Computed values

Crystal; Space group; Theory; Result
ScFrTe2; C2/c; DFT (r2SCAN); "mass per unit volume 4.73 g cm⁻³; ΔE vs. competing phases 60 meV atom⁻¹"
Ti6PdZn; P4mm; r²SCAN+rVV10; "mass per unit volume 5.87 g cm⁻³; ΔE vs. competing phases 33 meV atom⁻¹; atomization energy per atom 4.66 eV per atom; DOS at the Fermi level 1.02 per eV per atom"